Computed values

With DFT (PBEsol), we obtain for Pca2₁ HfO2 with 6.25% Gd on cation sites, compensated by vacancies on 1.56% of O sites (film orientation (111), biaxial strain -1%, one Hf30Gd2O63 SQS, switching path: uniform, via Pbcm, oxygen through the cation planes) (remark: the same calculation in r2SCAN+rVV10 missed its lab check; real films switch at far lower fields) an intrinsic coercive field from the path's steepest slope (forward) of 18.0 MV/cm and an intrinsic coercive field from the path's steepest slope (backward) of 17.8 MV/cm.